BEEF-vdW gives Ag$_{3}$Pt$_{2}$Cu$_{3}$ (C2/m) a formation energy of 0.02 eV/atom.